## K3In2As3 (Cmce)
r2SCAN+rVV10 results
net spin moment: 0.00 μ_B/atom

## Hf$_{2}$V$_{3}$Os (P6$_{3}$/mmc, hexagonal)
r2SCAN results
hyperbolic bandwidth: 0.00 eV
chroma C*: 5
perceptual lightness L*: 82
CIELAB a*: 2
colour coordinate b*: 4
lowest plasma energy E$_{p}$ over electric-field directions: 2.06 eV